DFT results

Q: What does rev-vdW-DF2//r2SCAN+rVV10 give for the reaction [C6H6N]* + MoO2Cl2 → Cl* + [C6H6N]MoO2Cl at a full inhibitor layer of aniline (bound by aniline + OH* → C6H6N* + H2O; 4.3 per nm²), less one molecule per cell, on amorphous InGaZnO4 film surface with an areal OH density of 6.9/nm² (1.16 nm² of surface per supercell) (remark: not checked against measurements; an unconfirmed saddle; one patch of a glass that a learned potential made; the slab has a lower form)?
A: The TS energy relative to separated reactants is 0.03 eV and the ΔE‡ (from the adsorbed state) is 0.85 eV.

Q: What does optB88-vdW//r2SCAN+rVV10 give for the reaction Mo(CO)6 → Mo(CO)6* (between the inhibitors) at a full inhibitor layer of 2,2,6,6-tetramethyl-3,5-heptanedione (enol) (bound by Hthd → C11H19O2* + ½ H2; 1.3 per nm²) on pristine Mo(110) (1.54 nm² of surface per supercell) (remark: not checked against measurements; the top may be a constrained point on the way into the layer)?
A: The TS energy relative to separated reactants is -0.43 eV and the ΔE‡ (from the adsorbed state) is 0.15 eV.

Q: What does optB88-vdW//r2SCAN+rVV10 give for the reaction [C4H9S]* + HfCp2Cl2 → Cl* + [C4H9S]Hf(C5H5)2Cl (HfCp2Cl2 = dichlorobis(cyclopentadienyl)hafnium) at a full inhibitor layer of butanethiol (bound by BuSH → C4H9S* + ½ H2; 5.7 per nm²) on pristine Ru(0001) (1.57 nm² of surface per supercell) (remark: not checked against measurements; from a constrained structure, not a true saddle)?
A: The TS energy relative to separated reactants is 7.06 eV and the ΔE‡ (from the adsorbed state) is 7.77 eV.

Task: estimate the r2SCAN+rVV10 result for the reaction C4H9S* + H2O → BuSH + OH* at a full inhibitor layer of butanethiol (bound by BuSH → C4H9S* + ½ H2; 6.1 per nm²) on pristine Co(0001) (1.47 nm² of surface per supercell) (remark: this method missed its lab check on layers' densities and losses; a higher saddle may lie on the way).
Answer: TS energy relative to separated reactants 1.11 eV and highest barrier measured from an on-path minimum 0.94 eV

Q: What does r2SCAN+rVV10 give for the reaction O-H* + Hf(NMe2)4 → O-Hf(NMe2)3* + HNMe2 (Hf(NMe2)4 = tetrakis(dimethylamido)hafnium) at a full inhibitor layer of CF3COOH (bound by CF3COOH + OH* → C2O2F3* + H2O; 4.2 per nm²), less one molecule per cell, on amorphous HfO2 film surface with an areal OH density of 6.7/nm² (1.19 nm² of surface per supercell) (remark: not checked against measurements; from a constrained structure, not a true saddle; one patch of a glass that a learned potential made)?
A: The TS energy relative to separated reactants is -0.52 eV, the ΔE‡ (from the adsorbed state) is 0.44 eV and the TS energy on the inhibited surface relative to that on the uninhibited surface, each at its best site is 1.54 eV.

Q: What does r2SCAN+rVV10 give for the reaction N-[C3H7Cl2Si]* + MoCl5 → N-MoCl4* + [C3H7Cl2Si]Cl at a full inhibitor layer of trichloro(propyl)silane (bound by Si(nPr)Cl3 + H* → SiC3H7Cl2* + HCl; 2.6 per nm²), less one molecule per cell, on amorphous Si3N4 with 4.3 NH2 and 4.3 NH per nm² (1.16 nm² cell) (remark: not checked against measurements; from a constrained structure, not a true saddle; its edge-sharing tetrahedra may be unusually reactive; one patch of a glass that a learned potential made; the slab has a lower form)?
A: The TS energy relative to separated reactants is 1.85 eV and the ΔE‡ (from the adsorbed state) is 2.60 eV.

Q: What does optB88-vdW//r2SCAN+rVV10 give for the reaction MoCl5 → MoCl4* + Cl* at a full inhibitor layer of pyrrole (bound by pyrrole + OH* → C4H4N* + H2O; 2.7 per nm²) on amorphous Al2O3 film surface with an areal OH density of 7.2/nm² (1.11 nm² of surface per supercell) (remark: not checked against measurements; one patch of a glass that a learned potential made; the slab has a lower form)?
A: The TS energy relative to separated reactants is -0.55 eV, the ΔE‡ (from the adsorbed state) is 0.99 eV, the TS energy on the inhibited surface relative to that on the uninhibited surface, each at its best site is 1.03 eV and the ΔE, separated reactants → adsorbed products is -0.89 eV.

Task: estimate the r2SCAN+rVV10 result for the reaction Si(nPr)(OMe)3 → C6H15O3Si* + H* (by C-H scission; Si(nPr)(OMe)3 = trimethoxy(propyl)silane) on pristine W(110) (1.13 nm² of surface per supercell) (remark: this method missed its lab check on barriers).
Answer: TS energy relative to separated reactants -1.93 eV

Q: What does r2SCAN+rVV10 give for the reaction [C4H10O3P]H* + HfCl4 → [C4H10O3P]HfCl3* + HCl at a full inhibitor layer of butylphosphonic acid (bound by BuPO3H2 + OH* → PC4H10O3* + H2O; 3.4 per nm²) on amorphous TiO2 film surface with an areal OH density of 4.1/nm² (1.46 nm² of surface per supercell) (remark: not checked against measurements; an unconfirmed saddle; one patch of a glass that a learned potential made)?
A: The TS energy relative to separated reactants is -0.74 eV and the ΔE‡ (from the adsorbed state) is 0.87 eV.

Q: What does optB88-vdW//r2SCAN+rVV10 give for the reaction [C2H3O2]* + MoF6 → F* + [C2H3O2]MoF5 at a full inhibitor layer of acetic acid (bound by AcOH + OH* → C2H3O2* + H2O; 3.4 per nm²), less one molecule per cell, on amorphous SiO2 film surface with an areal OH density of 4.1/nm² (1.45 nm² of surface per supercell) (remark: not checked against measurements; from a constrained structure, not a true saddle; one patch of a glass that a learned potential made; the slab has a lower form)?
A: The TS energy relative to separated reactants is 0.47 eV and the ΔE‡ (from the adsorbed state) is 0.77 eV.

Q: What does optB88-vdW//r2SCAN+rVV10 give for the reaction O-[C4H13NSi]* + MoO2Cl2 → O-MoOCl2(O[C4H13NSi])* at a full inhibitor layer of bis(dimethylamino)dimethylsilane (bound by SiMe2(NMe2)2 + 2 H* → SiC4H13N* + C2H7N; 2.0 per nm²), less one molecule per cell, on amorphous WO3 slab with a surface OH density of 4.1 per nm², modeling the native oxide on tungsten (1.46 nm² of surface per supercell) (remark: not checked against measurements; one patch of a glass that a learned potential made)?
A: The TS energy relative to separated reactants is 0.45 eV, the ΔE‡ (from the adsorbed state) is 1.80 eV and the ΔE, separated reactants → adsorbed products is -0.25 eV.

Task: estimate the rev-vdW-DF2//r2SCAN+rVV10 result for the reaction Mo(C6H6)2 → C12H11Mo* + H* (by C-H scission, on the surface's metal atoms) at a full inhibitor layer of acetylacetone (enol) (bound by Hacac → C5H7O2* + ½ H2; 3.4 per nm²), less one molecule per cell, on TiN(100) (clean surface) (1.78 nm² of surface per supercell) (remark: not checked against measurements; a structure isn't fully relaxed; from a constrained structure, not a true saddle).
Answer: TS energy relative to separated reactants 2.80 eV and TS energy on the inhibited surface relative to that on the uninhibited surface, each at its best site 2.32 eV

Q: What does ωB97M-V//r2SCAN+rVV10 give for the reaction O-[C6H11]* + Ru(EtCp)2 → O-Ru(EtCp)* + [C6H11]EtCp (Ru(EtCp)2 = bis(ethylcyclopentadienyl)ruthenium) at a full inhibitor layer of 3-hexyne (bound by hexyne + H* → C6H11*; 3.0 per nm²), less one molecule per cell, on hydroxylated m-ZrO2(-111) slab carrying 4.5 bridging OH per nm² (1.33 nm² of surface per supercell) (remark: not checked against measurements; from a constrained structure, not a true saddle; the reference layer relaxed to a lower form)?
A: The TS energy relative to separated reactants is 2.75 eV and the ΔE‡ (from the adsorbed state) is 3.72 eV.

Q: What does r2SCAN+rVV10 give for the reaction [C4H9S]* + MoCl5 → Cl* + [C4H9S]MoCl4 at a full inhibitor layer of butanethiol (bound by BuSH → C4H9S* + H*; 5.1 per nm²) on bare (001) face of TiSi2 in the C54 structure (Strukturbericht notation) (1.57 nm² of surface per supercell) (remark: not checked against measurements; from a constrained structure, not a true saddle; other bonds change too; the slab has a lower form)?
A: The TS energy relative to separated reactants is -0.43 eV.

Q: What does r2SCAN+rVV10 give for the reaction MoO2Cl2 → MoO2Cl* + Cl* at a full inhibitor layer of butanethiol (bound by BuSH → C4H9S* + ½ H2; 6.1 per nm²), less one molecule per cell, on pristine Cu(111) (1.48 nm² of surface per supercell) (remark: not checked against measurements; from a constrained structure, not a true saddle; the inhibitors move aside, over an unknown barrier; the top may be a constrained point on the way into the layer)?
A: The TS energy relative to separated reactants is -0.76 eV and the TS energy on the inhibited surface relative to that on the uninhibited surface, each at its best site is 0.61 eV.

Task: estimate the optB88-vdW//r2SCAN+rVV10 result for the reaction Ru(tmm)(CO)3 → Ru(tmm)(CO)2* + CO (Ru(tmm)(CO)3 = tricarbonyl(trimethylenemethane)ruthenium) at a full inhibitor layer of ethanol (bound by EtOH + OH* → C2H5O* + H2O; 4.7 per nm²) on amorphous Ta2O5 with 4.7 OH per nm² (1.27 nm² cell) (remark: not checked against measurements; a surface atom is drawn up, over an unknown barrier; from a constrained structure, not a true saddle; one patch of a glass that a learned potential made; the slab has a lower form).
Answer: TS energy relative to separated reactants 2.85 eV, ΔE‡ (from the adsorbed state) 3.52 eV and TS energy on the inhibited surface relative to that on the uninhibited surface, each at its best site 2.31 eV